{"compound": "amorphous In-Ga-Zn oxide (In:Ga:Zn = 1:2:1)", "system": "O atom (bonded to 3 Ga; 2.73 Å from the defect) at an O vacancy holding two H (charge +2; as one H on metal and a hydroxyl; the missing O was bonded to 2 Ga and 1 Zn; nearest metals Ga at 1.6 Å, Zn at 2.7 Å, Ga at 2.8 Å, Ga at 2.8 Å and Ga at 3.1 Å)", "method": "r2SCAN", "remark": "such values missed their lab check; a learned potential made the glass", "NQCC C_Q for ¹⁷O [MHz]": 5.85, "electric field gradient asymmetry parameter": 0.12}
{"compound": "amorphous oxide of In and Ga in the atomic ratio 1:2", "system": "O atom (bonded to 3 In and 1 Ga at 2.07 to 2.25 Å), quenched, defect-free, sample ID 3", "method": "LAK on r²SCAN geometries", "remark": "such values missed their lab check; a learned potential made the glass", "NQCC C_Q for ¹⁷O [MHz]": 1.92}
{"compound": "amorphous oxide of In and Zn in the atomic ratio 1:1", "system": "O atom (bonded to 2 In and 2 Zn; 3.18 Å from the defect) at interstitial H (charge -1; as H on metal; nearest metals In at 1.9 Å, In at 2.0 Å, In at 2.6 Å, In at 3.2 Å and In at 3.5 Å)", "method": "r2SCAN", "remark": "such values missed their lab check; a learned potential made the glass; usually not the lowest form at this charge; the sign means little, as η is near 1", "NQCC C_Q for ¹⁷O [MHz]": 3.39, "electric field gradient asymmetry parameter": 0.96}
{"compound": "In-Ga-Zn oxide (amorphous, 5:1:6 metal atomic ratio)", "system": "O atom (bonded to 1 Ga and 2 Zn; 3.32 Å from the defect) at interstitial H (charge +1; as a hydroxyl; nearest metals Zn at 2.4 Å, Ga at 2.5 Å, In at 2.7 Å, In at 2.7 Å and In at 3.0 Å)", "method": "LAK on r²SCAN geometries", "remark": "such values missed their lab check; a learned potential made the glass; includes a lasting rearrangement of the glass", "NQCC C_Q for ¹⁷O [MHz]": 4.41}